Crystal & Symmetry & Case & Theory & Result \\
\hline
Sr2CdTeO6(010) & C2/m, monoclinic & 8.6 Å film & r²SCAN & ionization potential 6.3 eV \\
Zr2TiS4Se2 & Cm, monoclinic & nanosheet, 1 layer & LDA & ionization potential 6.1 eV \\
La8SnBi3Te4 & R-3m, rhombohedral & neutral lanthanum-site vacancy (next to 3 Bi and 3 Te), 32-atom cell & PBEsol & density of states within about 0.4 eV of the Fermi level 0.330 states/eV per atom \\
Ag & Cmcm, orthorhombic & - & mBEEF & density of states within about 0.4 eV of the Fermi level 0.264 states/eV per atom \\